We ran r²SCAN on orthorhombic Sr2Ru4Ge2AsP (Amm2, #38) and found that its lowest ω_opt(Γ) (< 0 if imaginary) is 107.6 1/cm.

When Pb2SnBr6 (R-3m) is calculated with rVV10, the lowest ω_opt(Γ) (< 0 if imaginary) is 17.53 1/cm.

We ran r²SCAN on Na3As-type tripotassium arsenide and found that its lowest ω_opt(Γ) (< 0 if imaginary) is 50.58 1/cm.

When orthorhombic Ta3Ru4Cu (Pmmm, #47) is calculated with HSE06, the lowest ω_opt(Γ) (< 0 if imaginary) is 84.50 1/cm.